Calculated properties

O2 Ti1 (P3_121) (at the lattice parameters of SnO2) was studied in GGA-PBE, where its average nearest-neighbour interatomic distance equals 1.816 Å and its average Ti-site bond length (4 nearest neighbors) equals 1.820 Å.
Fe4Co3Ni (Im-3m) (+2% uniaxial strain along [111], other dimensions held) was studied in GGA-PBE, where its average nearest-neighbour interatomic distance equals 2.467 Å, its shortest Fe–X distance (X in the first shell) equals 2.467 Å and its longest Fe–neighbour distance in the first coordination sphere equals 2.510 Å.
Ba2 O6 Ti1 Zr1 (Amm2) (+3% (001) biaxial strain, out-of-plane dimension fixed) was studied in GGA-PBEsol, where its average nearest-neighbour interatomic distance equals 2.144 Å, its shortest O–X distance (X in the first shell) equals 1.834 Å and its longest O–neighbour distance in the first coordination sphere equals 2.173 Å.
Within GGA-PBE, C3 Ge5 (P-43m) (under uniaxial strain of +2% in the [001] direction, other dimensions fixed) is found to have an average nearest-neighbour interatomic distance of 2.120 Å, a shortest Ge–X distance (X in the first shell) of 2.093 Å and a longest Ge–neighbour distance in the first coordination sphere of 2.305 Å.
Hg1 S3 Zn2 (P3m1) (+1% (0001) biaxial strain, out-of-plane dimension fixed) was studied in r²SCAN, where its average nearest-neighbour interatomic distance equals 2.391 Å, its shortest S–X distance (X in the first shell) equals 2.330 Å and its longest S–neighbour distance in the first coordination sphere equals 2.540 Å.
Within GGA-PBE, In2GaAl3N6 (P31m) (+2.4% uniaxial strain along [0001], other dimensions held) is found to have an average nearest-neighbour interatomic distance of 1.971 Å, a shortest N–X distance (X in the first shell) of 1.913 Å and a longest N–neighbour distance in the first coordination sphere of 2.222 Å.
Ga2 N1 P1 (R-3m) (at the lattice parameters of Al2NP) was studied in GGA-PBEsol, where its average nearest-neighbour interatomic distance equals 2.221 Å and its average Ga-site bond length (6 nearest neighbors) equals 2.288 Å.
Within GGA-PBE, alpha-Si3N4 (+2.4% (10-10) biaxial strain, out-of-plane dimension fixed) is found to have an average nearest-neighbour interatomic distance of 1.763 Å, a shortest N–X distance (X in the first shell) of 1.753 Å and a longest N–neighbour distance in the first coordination sphere of 1.792 Å.